According to r²SCAN+rVV10, tetragonal Al1 Si2 Ta5 (I4/mcm, No. 140) has a formation energy of -0.6 eV/atom.
According to DFT-r2SCAN, monoclinic Ga1 O7 Sc1 Si2 (C2, No. 5) has a formation energy of -3.0 eV/atom.